formula  symmetry  case  theory  result
cubic H  Pa-3  under an applied pressure of 2 GPa  HSE06+D3  average distance from each atom to its closest neighbor 0.743 Å; minimum first-shell coordination distance d_min of H 0.743 Å; maximum first-shell bond length around hydrogen 0.743 Å
Mg2ZnP2  P3m1  on the lattice of Mg2ZnAs2  r2SCAN  average distance from each atom to its closest neighbor 2.584 Å; average distance from the P site to its 7 nearest neighbors 2.704 Å
orthorhombic LaAuSi  Pmmm  at the lattice parameters of LaZnSi  r2SCAN  average distance from each atom to its closest neighbor 2.653 Å; average distance from the Au site to its 3 nearest neighbors 2.480 Å
CaSr3Zn2  P4mm  on the lattice of BaSr3Zn2  r2SCAN  average distance from each atom to its closest neighbor 3.377 Å; average distance from the Ca site to its 9 nearest neighbors 3.646 Å
cubic ZrNi2In  Fm-3m  at the lattice parameters of TiNi2In  r2SCAN  average distance from each atom to its closest neighbor 2.627 Å; average distance from the Zr site to its 8 nearest neighbors 2.627 Å
MnP-type NiSi  -  -3% [001] uniaxial strain, lateral dimensions fixed  r2SCAN  average distance from each atom to its closest neighbor 2.251 Å; minimum first-shell coordination distance d_min of Ni 2.251 Å; maximum first-shell bond length around nickel 2.653 Å
cubic PtAl  Pm-3m  at the lattice parameters of PtCu  r2SCAN  average distance from each atom to its closest neighbor 2.591 Å; average distance from the Al site to its 8 nearest neighbors 2.591 Å
tetragonal In2Al2AsBi3  P-4m2  at the lattice parameters of In2Al2AsSb3  r2SCAN  average distance from each atom to its closest neighbor 2.671 Å; average distance from the Bi site to its 4 nearest neighbors 2.769 Å